HSE06 on r2SCAN geometries predicts that an In atom (neighbours O at 2.02, 2.09, 2.10 and 2.16 Å; nearest metal In at 3.23 Å; 2.33 Å from the defect) at an O vacancy (charge +1; the missing O was bonded to 3 In and 1 Ga; nearest metals In at 2.0 Å, In at 2.3 Å, In at 2.5 Å, Ga at 2.7 Å and Zn at 3.5 Å) in amorphous InGaZnO4 of low density (4.75 g/cm³) (remark: a learned potential made the glass; this form is never the stable one in HSE06) has an atomic s spin population ρ_s in the PAW sphere of 0.020 electrons, an on-site p spin magnetisation within the PAW radius of 0.014 electrons and a spin-up minus spin-down d occupation in the atom's PAW sphere of 0.007 electrons.